Computed values

the gas-phase reaction Mo(NtBu)2(NMe2)2 → Mo(NtBu)2H(NMe2) + MeN=CH2; ωB97M-V//PBE0-D3(BJ) (remark: not checked against measurements); single-step enthalpy barrier at 298 K: 182.9 kJ/mol; one-step activation free energy at 298 K and 1 bar: 188 kJ/mol; one-step activation free energy at 500 K and 1 bar: 190 kJ/mol; one-step activation free energy at 700 K and 1 bar: 192 kJ/mol
gas-phase reaction SiHMe(OEt)2 + NH3 → SiH(NH2)(OEt)2 + CH4; ωB97M(2)//PBE0-D3(BJ) (remark: not checked against measurements; the barrier from the reactants' complex may be much higher); ΔH^‡ at 298 K for one step, referenced to isolated reactants: 201.1 kJ/mol
gas-phase reaction BEt3 → BHEt2 + C2H4; PBE0-D3(BJ)//ωB97M-V (remark: the same calculation in ωB97M-V missed its lab check; the saddle lies below the separated products); single-step enthalpy barrier at 298 K: 136.6 kJ/mol
the gas-phase reaction TiBr4 + H2S → TiBr3(SH) + HBr; PBE0-D3(BJ) (remark: not checked against measurements; the barrier from the reactants' complex may be much higher); ΔH^‡ at 298 K for one step, referenced to isolated reactants: 71.8 kJ/mol; single-step activation entropy from isolated reactants at T = 298 K, p = 1 bar: -131 J/(mol K)
gas-phase reaction TaCl5 + H2O → TaCl4(OH) + HCl; PBE0-D3(BJ) (remark: not checked against measurements; the barrier from the reactants' complex may be much higher); ΔH^‡ at 298 K for one step, referenced to isolated reactants: 5.3 kJ/mol; single-step activation entropy from isolated reactants at T = 298 K, p = 1 bar: -140 J/(mol K)
the gas-phase reaction AlMe2(nBu) → AlHMe2 + C4H8, C4H8: 1-butene; r²SCAN-D4//PBE0-D3(BJ) (remark: the same calculation in ωB97M-V missed its lab check; the saddle lies below the separated products); single-step enthalpy barrier at 298 K: 100.9 kJ/mol
the gas-phase reaction MgEt2 → MgHEt + C2H4; PBE0-D3(BJ) (remark: not checked against measurements); single-step enthalpy barrier at 298 K: 130.0 kJ/mol; single-step entropy of activation, ΔS‡, at 298 K and 1 bar: -12 J/(mol K)
gas-phase reaction SiH(NMe2)3 + HF → SiHF(NMe2)2 + HNMe2; ωB97M-V//PBE0-D3(BJ) (remark: not checked against measurements; the barrier from the reactants' complex may be much higher); ΔH^‡ at 298 K for one step, referenced to isolated reactants: 2.8 kJ/mol; single-step activation free energy from separated reactants at 298 K and 1 bar: 47 kJ/mol; single-step activation free energy from separated reactants at 500 K and 1 bar: 78 kJ/mol; single-step activation free energy from separated reactants at 700 K and 1 bar: 110 kJ/mol
the gas-phase oxidative addition MoCl4 + H2O → MoH(OH)Cl4; r²SCAN-D4//ωB97X-D3(BJ) (remark: the same calculation in ωB97M-V missed its lab check on activation energies); activation enthalpy ΔH‡ at 298 K for the triplet pathway from isolated reactants: 240.3 kJ/mol
gas-phase oxidative addition Rh(C2H4)Cp + NH3 → RhH(C2H4)(NH2)Cp; CCSD(T)//ωB97X-D3(BJ) (remark: the same calculation in ωB97M-V missed its lab check on activation energies; its basis overbinds saddles with such heavy atoms, so the barrier is probably too low); Δ‡H at 298 K (singlet PES, referenced to separated reactants): 15.7 kJ/mol
gas-phase ligand exchange Ru(C2H5)Cp(CO)2 + BH3 → RuHCp(CO)2 + BH2CH2CH3; ωB97M-V//ωB97X-D3(BJ) (remark: not checked against measurements; part of the path wasn't followed, so the barrier may be higher); Δ‡H at 298 K (singlet PES, referenced to separated reactants): 71.0 kJ/mol
gas-phase reaction Y(Me-amd)3 + H2O → Y(OH)(Me-amd)2 + HMe-amd, Me-amd: N,N'-dimethylacetamidinato; r²SCAN-D4//PBE0-D3(BJ) (remark: not checked against measurements; the saddle lies below the separated products; the reactants first form a complex; the barrier from the reactants' complex may be much higher); ΔH^‡ at 298 K for one step, referenced to isolated reactants: -69.8 kJ/mol
gas-phase reaction Al(CH3CH(CH2)CH3)2(acac) → Al(CH3CH(CH2)CH3)(acac)(CH3) + CH3CHCH2, acac: acetylacetonate; CCSD(T)//PBE0-D3(BJ) (remark: the same calculation in ωB97M-V missed its lab check on main-group barriers); single-step activation enthalpy at 298 K: 248.1 kJ/mol
gas-phase ligand exchange SiHCl3 + Al(N(CH3)2)3 → SiHCl2N(CH3)2 + Al(N(CH3)2)2Cl; r²SCAN-D4//ωB97X-D3(BJ) (remark: not checked against measurements); Δ‡H at 298 K (singlet PES, referenced to separated reactants): -12.8 kJ/mol
gas-phase reaction Pt(MeCp)Me3 + HF → Pt(MeCp)Me2F + CH4; PBE0-D3(BJ) (remark: not checked against measurements; the barrier from the reactants' complex may be much higher); ΔH^‡ at 298 K for one step, referenced to isolated reactants: 137.8 kJ/mol; single-step activation entropy from isolated reactants at T = 298 K, p = 1 bar: -143 J/(mol K)
gas-phase reaction HfCpCl3 + C6H5OH → Hf(OC6H5)CpCl2 + HCl, second reactant: a molecular model of a phenolic hydroxyl; surface modeled: an oxidised carbon mask, or a resist; PW6B95-D3(BJ)//ωB97X-D3(BJ) (remark: not checked against measurements); Δ‡H at 298 K (singlet PES, referenced to separated reactants): 20.6 kJ/mol
gas-phase reaction Zn(C2H5)2 + HI → Zn(C2H5)I + C2H6; ωB97M-V//ωB97X-D3(BJ) (remark: this method missed its lab check on activation energies); Δ‡H at 298 K (singlet PES, referenced to separated reactants): 21.7 kJ/mol
gas-phase reaction AlF3 + HI → AlF2I + HF; PBE0-D3(BJ)//ωB97X-D3(BJ) (remark: the same calculation in ωB97M-V missed its lab check on activation energies; the saddle lies below the separated products); Δ‡H at 298 K (singlet PES, referenced to separated reactants): -19.5 kJ/mol
gas-phase reaction Sc(N(CH3)2)3 → Sc(CH3NCH2)(N(CH3)2) + HN(CH3)2; PBE0-D3(BJ) (remark: the same calculation in ωB97M-V missed its lab check on main-group barriers; the saddle lies below the separated products); single-step activation enthalpy at 298 K: 143.9 kJ/mol; single-step activation entropy at 298 K and 1 bar: 3 J/(mol K)
gas-phase reaction Hf(NiPr2)4 → Hf(NHiPr)(NiPr2)3 + propene; ωB97M(2)//PBE0-D3(BJ) (remark: not checked against measurements); single-step enthalpy barrier at 298 K: 274.7 kJ/mol
gas-phase reaction Pt(MeCp)(CH3)3 → Pt(CH3)2 + cyclo[C(CH3)CHCH(CH3)CHCH]; PBE0-D3(BJ) (remark: the same calculation in ωB97M-V missed its lab check on main-group barriers); single-step activation enthalpy at 298 K: 193.3 kJ/mol; single-step activation entropy at 298 K and 1 bar: -3 J/(mol K)
gas-phase reaction Zr(OMe)3(OiPr) → ZrH(OMe)3 + Me2CO; ωB97M-V (remark: not checked against measurements; the saddle lies below the separated products); single-step enthalpy barrier at 298 K: 178.3 kJ/mol; one-step activation free energy at 298 K and 1 bar: 184 kJ/mol; one-step activation free energy at 500 K and 1 bar: 185 kJ/mol; one-step activation free energy at 700 K and 1 bar: 186 kJ/mol; single-step entropy of activation, ΔS‡, at 298 K and 1 bar: -19 J/(mol K)
gas-phase reaction AlCl2(OtBu) → AlCl2(OH) + Me2C=CH2; r²SCAN-D4//PBE0-D3(BJ) (remark: not checked against measurements); single-step enthalpy barrier at 298 K: 209.9 kJ/mol
gas-phase reaction TiCl4 + cyclo[CH2SiH2CH2SiH2] → Ti(CH2SiH2CH2SiH2Cl)Cl3, second reactant: a molecular model of a carbosilane ring of two Si; surface modeled: a low-k organosilicate; ωB97M-V//ωB97X-D3(BJ) (remark: not checked against measurements; another of the model's groups binds in the highest saddle, which may lie too low); Δ‡H at 298 K (singlet PES, referenced to separated reactants): 122.1 kJ/mol
gas-phase reaction AlCl3 + HF → AlFCl2 + HCl; ωB97M-V//PBE0-D3(BJ) (remark: not checked against measurements; the saddle lies below the separated products; the reactants first form a complex; the barrier from the reactants' complex may be much higher); ΔH^‡ at 298 K for one step, referenced to isolated reactants: -40.7 kJ/mol; single-step activation free energy from separated reactants at 298 K and 1 bar: -1 kJ/mol; single-step activation free energy from separated reactants at 500 K and 1 bar: 27 kJ/mol; single-step activation free energy from separated reactants at 700 K and 1 bar: 55 kJ/mol
gas-phase reaction SnH3(NiPr2) → SnH3(NHiPr) + propene; ωB97M-V//PBE0-D3(BJ) (remark: not checked against measurements); single-step enthalpy barrier at 298 K: 257.0 kJ/mol; one-step activation free energy at 298 K and 1 bar: 257 kJ/mol; one-step activation free energy at 500 K and 1 bar: 257 kJ/mol; one-step activation free energy at 700 K and 1 bar: 256 kJ/mol
gas-phase reaction MoH2Cp2 + Si(O)(OSiH3)2 → MoH(OSiH(OSiH3)2)Cp2, second reactant: a molecular model of a silanone, which is an Si=O; surface modeled: silica; PBE0-D3(BJ)//ωB97X-D3(BJ) (remark: not checked against measurements); Δ‡H at 298 K (singlet PES, referenced to separated reactants): -36.4 kJ/mol
gas-phase reaction MoOCl4 + Si(OCH3)(OSiH3)3 → MoO(OSi(OSiH3)3)Cl3 + CH3Cl, second reactant: a molecular model of a methoxy group; surface modeled: silica; PW6B95-D3(BJ)//ωB97X-D3(BJ) (remark: not checked against measurements); Δ‡H at 298 K (singlet PES, referenced to separated reactants): 168.5 kJ/mol
gas-phase reaction RuF5 + SiH4 → RuHF4 + SiH3F; CCSD(T)//PBE0-D3(BJ) (remark: not checked against measurements; the reactants first form a complex; oxidative addition wasn't searched); ΔH^‡ at 298 K for one step, referenced to isolated reactants: -55.8 kJ/mol
gas-phase reaction BH2(NH2) → BH + NH3; r²SCAN-D4//PBE0-D3(BJ) (remark: not checked against measurements; the saddle lies below the separated products; the program warned about an electronic state); single-step enthalpy barrier at 298 K: 446.2 kJ/mol
gas-phase reaction ZrCl4 + H2O2 → Zr(OOH)Cl3 + HCl; CCSD(T)//ωB97X-D3(BJ) (remark: the same calculation in ωB97M-V missed its lab check on activation energies; the saddle lies below the separated products; its basis overbinds saddles with such heavy atoms, so the barrier is probably too low); Δ‡H at 298 K (singlet PES, referenced to separated reactants): -8.1 kJ/mol
gas-phase reaction Y(NMe2)3 + NH3 → Y(NH2)(NMe2)2 + HNMe2; PBE0-D3(BJ) (remark: not checked against measurements; the saddle lies below the separated products; the reactants first form a complex; the barrier from the reactants' complex may be much higher); ΔH^‡ at 298 K for one step, referenced to isolated reactants: -63.9 kJ/mol; single-step activation entropy from isolated reactants at T = 298 K, p = 1 bar: -150 J/(mol K)